First-principles data

| Compound | Symmetry | System | Method | Volume per atom [Å³ per atom] |
|---|---|---|---|---|
| CoIr2Te3I3 | P42/mmc | no spin | r2SCAN | 28.3 |